First-principles data

Q: What does r2SCAN give for an O atom (bonded to 2 Ga and 2 Zn; to 2 Ga and 1 Zn without the defect; 2.51 Å from the defect) at an O vacancy holding one H (charge -1; as H on metal; the missing O was bonded to 1 In, 1 Ga and 1 Zn; nearest metals In at 1.5 Å, Ga at 1.7 Å, Zn at 1.9 Å, Zn at 3.4 Å and Zn at 3.4 Å) in amorphous InGaZnO4 with a low mass density of 5.24 g cm⁻³ (remark: not checked against measurements; a learned potential made the glass; metals trap two of the electrons, and in HSE06 such forms are almost never as stable as charge +1; without the cell's charged background, about 0.2 eV higher per unit of positive charge; with the core hole its sign may differ)?
A: The O 1s binding energy shift in the initial-state approximation, relative to the O mean in the pristine film is 0.40 eV and the change in the atom's initial-state O 1s binding energy on introducing the defect is -0.02 eV.